DFT results

| compound | symmetry | functional | calculated density [g/cc] | formation energy with respect to competing phases [meV/atom] | cohesion energy [eV/atom] | DOS(E<sub>F</sub>) [per eV per atom] |
|---|---|---|---|---|---|---|
| Ti<sub>2</sub>ZnO | Cmcm, No. 63 | r²SCAN | 5.87 | 96 | 4.88 | 0.49 |
| ZrFe<sub>4</sub>Al | F-43m, No. 216 | r²SCAN | 6.96 | 38 | 4.84 | 0.72 |